DFT results

CaF2-type NiSi2 by PBEsol → D(E) averaged from about 0.2 eV below to about 0.2 eV above E_F 0.298 states/eV per atom, average Fermi velocity 6.563 10⁵ m/s
HfVS2Se2 in Cm, neutral selenium monovacancy (v_{Se}) (next to 1 Hf and 2 V), 36-site supercell, all Δμ = 0 relative to the elemental phases by MACE-MPA-0 (machine-learned potential) (remark: doubtful: it includes the strain energy of another functional's geometry) → E_f 0.8 eV
Pd4Cu5 intermetallic in I4/mmm, (100) surface plane, 8.0 Å slab by PBEsol → surface energy 2.0 J/m2
ordered In0.5Ga0.5As0.25Sb0.75 in P3m1 by r2SCAN → E_form -0.2 eV atom⁻¹
copper nickel tin oxide Cu2NiSnO4 in P2/m by PBEsol+DMFT → highest long-lived on-site d-electron moment in the paramagnetic (PM) phase 1.890 Bohr magnetons, instantaneous d-shell moment (maximum over sites) 1.921 Bohr magnetons
Ir4Al intermetallic in I4/m, (100) surface plane, 9.0 Å slab by r2SCAN+SOC → surface energy 3.2 J/m2
ordered Sr0.5Ca0.5RhGe in P4mm, substitutional tantalum on the calcium site (Ta_{Ca}), sublattice concentration 1/4 by HSE06 → energy of substitution 2.0 eV
MnCoPd2Ni8 intermetallic in I4mm by r2SCAN → cell volume per atom 12 A^3/atom
Pt2Al3 intermetallic in P-3m1 by r2SCAN+SOC → D(E) averaged from about 0.4 eV below to about 0.4 eV above E_F 0.175 states/eV per atom
CaIr2Sn2 in Cmme, Sr substituting for Ca, 1 in 6 by HSE06 → D(E) averaged from about 0.4 eV below to about 0.4 eV above E_F 0.381 states/eV per atom
Mg4RhNi intermetallic in P4/mmm, neutral magnesium-on-rhodium antisite (Mg_{Rh}), 24-atom simulation cell by MS-PBEl → D(E) averaged from about 0.4 eV below to about 0.4 eV above E_F 0.423 states/eV per atom
Ta11MoMn4Ga8C8 in P3m1 by PBEsol → cell parameter a 6.117 angstrom, lattice constant c 12.98 angstrom